First-principles data

compound, symmetry, theory, lowest zone-center optical phonon frequency (negative if imaginary) [cm^-1]
SrCoO6At, "P312, no. 149", PET-MAD-S 1.6 (machine-learned potential), 122.0
Sr6SeTe5, C2/m, DFT-PBEsol, 61.76
Ti3WNi2, P4/mmm, PET-OMat-S (machine-learned potential), 87.96
Pd3Au3Cu2, "Immm, no. 71", EAM (force field), 74.76
Zr2PdGe2, "P4/mbm, no. 127", SevenNet-l3i5 (machine-learned potential), 40.51
ScMoB2, "Amm2, no. 38", DFT-PBEsol, 263.0
ordered Cd0.2Hg0.8Se0.8Te0.2, "I-4m2, no. 119", PET-OMat-S (machine-learned potential), 19.80
ZrTeSe4, C2/m, MACE-MPA-0+D3(BJ) (machine-learned potential), 40.84
YZrSe3, "P21/m, no. 11", DFT-PBEsol, 68.39
Y2RhSi2, "P4/mbm, no. 127", PET-MAD-S 1.6 (machine-learned potential), 73.70
Zr3GaO, "Cmcm, no. 63", SevenNet-0 (machine-learned potential), 70.13
V5MoMn4, P4/mmm, DFT-PBEsol, 66.02
VRuCoGa, "F-43m, no. 216", MACE-MPA-0 (machine-learned potential), 197.0
PtInF6, C2/m, rVV10, 61.45
Mn2Fe3Al4, "P-3m1, no. 164", DFT-PBEsol, 137.6
SnSi3CGe3, "R3m, no. 160", PET-OMat-S (machine-learned potential), 59.15